{"formula": "Mn5Si3-type Zr5Si3", "sg": "P63/mcm", "case": "point defect Nb(Zr) (8-fold site), 1/20 substitution", "xc": "r²SCAN", "density of states within about 0.4 eV of the Fermi level [states/eV per atom]": 0.483}
{"formula": "Co3Si", "sg": "P63/mmc", "xc": "WC", "density of states within about 0.4 eV of the Fermi level [states/eV per atom]": 1.334}
{"formula": "tetragonal Pt6FeCr", "sg": "P4/mmm", "xc": "GGA-PBEsol", "density of states within about 0.4 eV of the Fermi level [states/eV per atom]": 1.195, "spin polarisation near the Fermi level [%]": 9.96, "largest spin moment on one atom [μB]": 3.226}
{"formula": "rhombohedral ZrTiCN", "sg": "R3m", "xc": "r²SCAN", "density of states within about 0.4 eV of the Fermi level [states/eV per atom]": 0.286}